{"formula": "NbTe4", "sg": "P4/mcc", "xc": "r²SCAN", "max. Γ phonon freq. (computed cell) [cm-1]": 219.6}
{"formula": "monoclinic SnGe6Se3Te4", "sg": "Cm", "case": "substitutional In impurity at the Sn site, 1 out of 4", "xc": "r²SCAN", "calculated energy separation between the highest filled and lowest empty states [eV]": 0.000}